Calculated properties

| crystal | symmetry | case | functional | remark | result |
|---|---|---|---|---|---|
| the reaction H2O2* → OOH* + H* on Ir(111) precovered with 2.9 CH2CHCH2 per nm² | - | 1.03 nm² cell | harmonic transition-state theory on RPBE//rev-vdW-DF2 | any barrier to entering the layer is left out | base-10 logarithm of the reaction probability per incident gas molecule at 300 °C, if not blocked by the layer -11.9 |
| amorphous SiO2 with 4.1 OH per nm² | - | band of the bend of OH bonded to Hf and Si (one mode per cell) at the reacting site before the step O-H* + O-Hf(OH)3* → (O)2Hf(OH)2* + H2O (earlier: HfCl4 binds at O-H and loses Cl as HCl, then H2O replaces the grafted group's Cl with OH, releasing HCl (three times)), 1.5 nm² cell | r²SCAN+rVV10 | such values missed their lab check in r2SCAN+rVV10; one small patch, and a learned potential made the glass | harmonic vibrational frequency 1174 cm⁻¹ |
| gaseous GeMeI | - | name: iodo(methyl)germanium | binary-encounter-Bethe (BEB) theory on Hartree-Fock orbitals with an ωB97M-V threshold | this method missed its lab check | total electron-impact ionization cross section at the peak 12.3 Å² |
| diamond cubic Si | Fd-3m | Ge(Si)–Pt(Si) pair, net spin 0 μB at charge +2 and 1 μB at charge +1 | HISS | the pair isn't bound at some charges; such barriers missed their lab check, and real ones can be far lower | Marcus barrier for electron capture in charge state +2 1.95 eV; height of the crossing point above the initial-state minimum in the configuration coordinate diagram, hole capture at q = +1 0.00 eV; non-radiative hole-capture barrier by Marcus theory, starting from charge state +1 0.00 eV |
| clean (-111) face of ZrO2 in the monoclinic phase | - | F atom (bonded to C; one of 3 alike) of intact adsorbed CF3COOH, coverage 0.75 per nm² | r²SCAN+rVV10 | at best metastable, as a reacted form is lower; a bond of the surface opens | F–C bond length 1.34 Å; height along the surface normal, measured from the adsorbate-free slab's topmost heavy atom 2.6 Å |
| pristine C54 TiSi2(001) | - | surface Ti atom (bonded to H and 8 Si, and to B of the adsorbate; level with the adsorbate-free surface's top heavy atom) beside intact adsorbed BH3, coverage 0.64 per nm² | RPBE ΔSCF on r²SCAN+rVV10 geometries | its lab check passed, but had no case like this; the thin slab distorts; the surface is metastable, as it has a lower form; its calibration, in a metal, may not carry over; a bond of the surface opens | Ti 2p3/2 binding energy (referenced to the Fermi level, calibrated to one measured line) 453.97 eV |
| Hf1 O4 Zr1 | Pc | Ga(Hf)–N(O) pair, polar orthorhombic phase, Hf and Zr in alternate (001) planes, charge +3, spin 1/2, on the O site with 1 Hf and 2 Zr at a mean 2.11 Å, about C1 symmetry, nucleus: O with 1 N at 1.30 Å, 1 Zr at 2.20 Å and 1 Hf at 2.42 Å, 1.3 Å from the atom with the most spin | HSE06 | - | p contribution to the site's PAW-sphere spin magnetisation 0.207 electrons |
| the aqueous oxidation of the Si-Si bond of Si(OH)3-Si(SiH3)2GeH3 (a cluster model of SiGe) by HO2⁻ | - | 3 further explicit waters, etchant at 1 mol/L, multistep oxidation | r²SCAN-D4/SMD//B3LYP-D4 | this method missed its lab check | Gibbs free energy of the reactant complex relative to the separated reactants at 25 °C -23.6 kJ/mol; G(TS1) − G(separated reactants) for Si–O formation at 25 °C 18.8 kJ/mol; Gibbs free energy of the intermediate (adduct) relative to the separated reactants at 25 °C -10.3 kJ/mol; ΔG(isolated reactants → TS2) at 25 °C (Si-O formation, Si-Si and O-O cleavage and 2 H transfers in TS2) -14.1 kJ/mol; Gibbs free energy of the product complex relative to the separated reactants at 25 °C -520.9 kJ/mol |
| the aqueous equilibrium [GaF3(H2O)3] ⇌ [GaF3(OH)(H2O)2]⁻ + H⁺ | - | - | r²SCAN-D4/SMD//B3LYP-D4 with 12 explicit outer waters | the same calculation in ωB97M-V/SMD missed its lab check; the method's mean absolute error on like measurements is 2.6 log units | pKa value at 25 °C 5.5 |
| reaction Ru(acac)2(CO)2* → Ru(acac)2(CO)* + CO* on Ru(0001) precovered with 3.8 NH per nm² | - | 1.59 nm² cell, acac: acetylacetonate | harmonic transition-state theory on optB88-vdW//rev-vdW-DF2 | the same calculation in rev-vdW-DF2 missed its lab check on clean surfaces' barriers; may be too fast, as any rise to the separated fragments isn't counted | log10 of the rate constant of the forward reaction in s⁻¹ at 200 °C 12.0; log10 of the rate constant of the forward reaction in s⁻¹ at 300 °C 12.2; log10 of the rate constant of the forward reaction in s⁻¹ at 400 °C 12.3 |
| (111) BaF2 surface | - | reaction Ba(Me2amd)* + F* + H(Me2amd)(g) → Ba(Me2amd)2* + HF(g) (Me2amd = N,N'-dimethylacetamidinate) at a top Ba atom (originally bonded to 7 F), 1.48 nm² cell | HSE06-D3(BJ)//r²SCAN+rVV10 | not checked against measurements | reaction energy of ligand uptake 1.03 eV |
| gaseous Ta(SiF2CH3)(CH3)2Cl2 | - | - | ωB97X-D3(BJ) | - | magnitude of the dipole moment 3.12 D |
| amorphous In-Ga-Zn oxide (In:Ga:Zn = 5:1:3) | - | Ga atom (bonded to 4 O; 3.25 Å from the defect) at an O vacancy holding one H (charge -1; as H on metal; the missing O was bonded to 2 In, 1 Ga and 1 Zn; nearest metals Ga at 1.8 Å, In at 2.1 Å, In at 2.2 Å, Zn at 2.2 Å and In at 3.5 Å) | LAK on r²SCAN geometries | such values missed their lab check; a learned potential made the glass; it may ionize in a larger cell; metals trap two of the electrons, and in HSE06 such forms are almost never as stable as charge +1 | C_Q(⁷¹Ga) 13.3 MHz |
| amorphous Ga-Zn-O with Ga:Zn = 2:1 | - | O atom (bonded to 3 Ga; 2.99 Å from the defect) at an O vacancy (charge 0; the missing O was bonded to 3 Ga; nearest metals Ga at 1.4 Å, Ga at 1.5 Å, Ga at 2.8 Å, Ga at 3.4 Å and Ga at 3.6 Å) | r2SCAN | not checked against measurements; a learned potential made the glass; includes a lasting rearrangement of the glass; with the core hole its sign may differ | initial-state O 1s core-level binding energy shift relative to the O average in the defect-free film 0.19 eV; change in the atom's initial-state O 1s binding energy on introducing the defect -0.35 eV |
| wurtzite AlN | P63mc | Ti on Al's site next to Zr on Al's site, charge -1, spin 1/2, about Cs symmetry, nucleus: Zr with 5 N at 2.09 to 2.59 Å, part of the defect and with the most spin | DD-PBE0 on HSE06 geometries | hardly checked against measurements for such a metal; the ground state is unsure; the orbital term is left out, and may be large; the isotropic part lacks core polarization | Zr-91 spin-dipolar hyperfine constant A_dip (A∥ = A_iso + 2A_dip) 5.87 MHz |
| N2 O1 Si2 | Cmc2_1 | N(O)–N(O) pair, charge +1, spin 1/2, about Cs symmetry, nucleus: Si with 4 N at 1.69 to 1.84 Å, 2.7 Å from the atom with the most spin, mean of 2 alike | PBEsol on HSE06 geometries | the isotropic part lacks core polarization | isotropic ²⁹Si hyperfine parameter A_iso 9.92 MHz; anisotropic HF interaction constant b for ²⁹Si (defined by A∥ = a + 2b) -0.96 MHz |
| vacant Ge site near the boundary between Al2O3 and a Ge(001) substrate | - | 7.6 Å into the Ge from interface 1, the upper (001) face of Ge against Al2O3, at a site bonded to 4 Ge | HSE06 | one site in one model; one charge is only metastable; not converged with the cell's size; this method missed its lab check | vertical trap level ET − EV(Ge) for charge 0 → -1 0.10 eV; reorganisation energy released in charge state -1 after vertical charge transition from 0 0.11 eV; vertical trap level ET − EV(Ge) for charge -1 → 0 -0.12 eV; reorganisation energy released in charge state 0 after vertical charge transition from -1 0.11 eV; ΔQ between the relaxed geometries of charge states 0 and -1 3.1 amu^½ Å |
| wurtzite GaN | P6_3mc | Fe(Ga)–Zn(Ga) pair, charge 0, spin 2, about C1 symmetry, nucleus: Ga with 4 N at 1.94 to 1.98 Å, 3.2 Å from the atom with the most spin | DD-PBE0 on HSE06 geometries | - | ⁶⁹Ga quadrupole coupling constant 12.0 MHz; spin-up minus spin-down electron count in the atom's Voronoi cell 0.011 electrons |
| 4H-SiC | P63mc | Ge on Si's site next to Ge on Si's site, 4H polytype, charge 0, on the Si site with 4 C at 1.89 to 1.90 Å, atom: C with 2 Si at 1.86 to 1.87 Å and 2 Ge at 1.94 to 1.95 Å, 1.9 Å from the defect | HSE06 ΔSCF on r²SCAN geometries | such values missed their lab check | C 1s binding energy shift with respect to the corresponding site in the pristine bulk 0.07 eV; ΔEB(C 1s) relative to the perfect-crystal C site average 0.10 eV |
| cubic Y2O3 | Ia-3 | N on O's site next to Si on Y's site, charge 0, C1 symmetry, atom: the defect's N, with 1 Si, 3 Y and 4 O as neighbours | r2SCAN | - | Einstein frequency along the stiffest axis (all other atoms fixed) 692 cm⁻¹; middle principal Einstein frequency of the atom with the rest of the lattice held fixed 402 cm⁻¹; single-atom vibrational frequency in the softest direction with all other atoms frozen 394 cm⁻¹ |
| the reaction MoOCl3* → MoOCl2* + Cl* on Mo(110) precovered with 10.7 Si per nm² | - | 1.12 nm² cell | rev-vdW-DF2 | - | Mo–Cl distance in the transition state, breaking bond 2.72 Å; transition-state imaginary-mode wavenumber with immobile slab atoms, sign dropped 63 cm⁻¹; Bader charge on the adsorbate in the transition state (net) -1.48 e; ZPE difference between transition state and initial state 0.00 eV |
| gaseous Nb(NMe2)4 | - | name: tetrakis(dimethylamido)niobium | G0W0@ωB97X-D3(BJ)//ωB97X-D3(BJ) | not checked against measurements | ionisation energy of occupied level 1, counted from the highest, degenerate levels grouped 5.8 eV; ionisation energy of occupied level 2, counted from the highest, degenerate levels grouped 7.7 eV; ionisation energy of occupied level 3, counted from the highest, degenerate levels grouped 8.0 eV; ionisation energy of occupied level 4, counted from the highest, degenerate levels grouped 9.1 eV; ionisation energy of occupied level 5, counted from the highest, degenerate levels grouped 10.9 eV; ionisation energy of occupied level 6, counted from the highest, degenerate levels grouped 11.4 eV |
| H3PO4-assisted hydrolysis of the Si-O bond of Si(C6H5)(OH)2-OSiH3 in water (cluster model of a low-k film or silane monolayer) | - | 3 further explicit waters, etchant at 1 mol/L, associative path | ωB97M-V/SMD//B3LYP-D4 | this method missed its lab check; in ωB97M-V/SMD it lies below a neighboring minimum, so is no barrier from that side | ΔG(TS2, 2 H transfers) vs. separated reactants at 25 °C 85.9 kJ/mol; ΔG(isolated reactants → TS3) at 25 °C with Si-O bond breaking and H transfer in TS3 83.8 kJ/mol |
| hydroxylated hexagonal La2O3(0001) surface at a coverage of 10.0 OH nm⁻² | - | F atom (bonded to C; one of 6 alike) of intact adsorbed hexafluoroacetylacetone (enol), coverage 0.83 per nm² | HSE06 ΔSCF on r²SCAN+rVV10 geometries | its lab check passed, but had no case like this; one of several forms of this termination; the surface is metastable, as it has a lower form; a bond of the surface opens; a little less sure, as it converged slowly | binding energy Eb of the fluorine 1s level with respect to the vacuum level of the surface without adsorbates (calibrated to one measured line) 692.07 eV |
| B2 Nb1 | P6/mmm | Re(Nb) defect | r2SCAN | - | partial charge on rhenium from Bader analysis 0.48 e; local magnetic moment on Re 0 μ_B; relaxation volume -0.8 Å³; minimum Re-B distance 2.26 Å |
| Hf1 O4 Si1 | I4_1/amd | P(Si)–Y(Hf) pair, charge +1, spin 1/2, about Cs symmetry, nucleus: O with 1 Si at 1.69 Å, 1 Hf at 2.25 Å and 1 Y at 2.48 Å, with the most spin | HSE06 | - | ¹⁷O principal hyperfine coupling constant (smallest in magnitude) 63.9 MHz; intermediate-magnitude principal value of the ¹⁷O hyperfine tensor 64.6 MHz; largest-magnitude principal value of the ¹⁷O hyperfine tensor -263 MHz; core correction A1c to the ¹⁷O Fermi-contact hyperfine coupling 91.6 MHz |
| monoclinic HfO2 | - | C(O)–Sc(Hf) pair, in its lowest form at each charge | HSE06 | the spin is unsure; the supercell may bias an open shell's anisotropy; its two charges lie on unlike sites or axes; not checked against measurements | thermodynamic transition level ε(+2/+1) relative to the valence band maximum at a hydrostatic volumetric strain of -1.5% 3.128 eV; thermodynamic transition level ε(+2/+1) relative to the valence band maximum at a hydrostatic volumetric strain of +1.5% 3.048 eV; defect level E(+2/+1) − Ev, (001) biaxial strain of -2% 3.036 eV; defect level E(+2/+1) − Ev, (001) biaxial strain of +2% 3.240 eV; CTL (+2/+1) referenced to the valence band edge at -1% strain, uniaxial loading along [100] 3.126 eV; CTL (+2/+1) referenced to the valence band edge at +1% strain, uniaxial loading along [100] 3.039 eV |
| Ge(111) with a monolayer of H (one on each outermost Ge atom) | - | etch step (*Ge)SiH2(OH) + HCl(g) → *GeH + SiH2Cl(OH)(g) (HCl breaking the last Si-Ge back bond), 1.25 nm² cell | r²SCAN+rVV10 | - | new Ge-H bond length in the product 1.54 Å |
| an extra Ru atom in amorphous TiSi2O6 | - | Fermi level at mid-gap | PBEsol on r²SCAN geometries | not checked against measurements; a learned potential made the glass; a higher charge may be more stable | q of the most stable charge state 2 e |
| cation-deficient wurtzite ZnO with 2.08% of cation sites vacant to compensate Sn on 2.08% of cation sites | - | stress-free, one quasi-random Zn46SnO48 cell | r²SCAN+rVV10 | - | average Born effective charge of Zn perpendicular to the c axis 2.09 e; mean Born effective charge of zinc parallel to the c axis 2.13 e; average Born effective charge of Sn perpendicular to the c axis 3.35 e; mean Born effective charge of tin parallel to the c axis 3.88 e; average Born effective charge of O perpendicular to the c axis -2.07 e; mean Born effective charge of oxygen parallel to the c axis -2.12 e |
| zinc-blende GaP | - | Pt(Ga) defect, charge -2, spin 1/2, about Cs symmetry, nucleus: P with 3 Ga at 2.31 to 2.32 Å and 1 Pt at 2.33 Å, 2.33 Å from the atom with the most spin | DD-PBE0 on HSE06 geometries | the isotropic part lacks core polarization | isotropic hfcc a(³¹P) -13.7 MHz; anisotropic part of the ³¹P hyperfine tensor, (A∥ − a_iso)/2 5.09 MHz |
| pristine W(110) slab | - | band of the skeletal bend at CH bonded to two C and Ru (mixed with the bend of CH bonded to two C and Ru; skeletal bend at Ru bonded to five C and four W; the higher in wavenumber of 2 such; 2 modes per cell) at the reacting site after the step RuCp2 → Ru(C5H5)* + C5H5*, 1.1 nm² cell | r²SCAN+rVV10 | the product may have lower forms | fraction of the band's vibrational character from the assigned motion 52 % |